Task: estimate the r2SCAN result for Lu4C2SSe (P-6m2).
Answer: volume 18.0 Å³ per atom

Q: What does r2SCAN+D3(BJ)-ATM give for LiCuIn<sub>2</sub>Te<sub>4</sub> (#121) (remark: doubtful)?
A: The static dielectric constant is 11.5.

Q: What does MS2 give for IrGaS (#31)?
A: The formation energy is -0.38 eV per atom.

Q: What does HSE06 give for Mg<sub>2</sub>AgInSe<sub>4</sub> (#121) ((100) plane strained biaxially by -0.75%)?
A: The lowest optical phonon at the zone centre (negative if imaginary) is 48.65 cm⁻¹.